Calculated properties

With DFT (r2SCAN), we obtain for CuAu-I-type MnPd a density of states at the Fermi energy of 0.11 per eV per atom. Calculations on Sb$_{11}$S$_{18}$ [P1, triclinic] with r2SCAN+rVV10 yield a density of states at the Fermi energy of 0.20 per eV per atom. With DFT (r2SCAN), we obtain for RhZn$_{2}$ [Cmcm, orthorhombic] a density of states at the Fermi energy of 0.21 per eV per atom. With DFT (r2SCAN), we obtain for FeSi-type ZrSb a density of states at the Fermi energy of 0.44 per eV per atom.